DFT results

La5Ir2O12 [C2/m] by DFT-HSE06 → calculated smallest valence-to-conduction band separation at the same k-point 0.83 eV
Au3 I8 K3 [#15] by DFT-HSE06 → calculated smallest valence-to-conduction band separation at the same k-point 1.11 eV, calculated energy gap including spin-orbit interaction 1.09 eV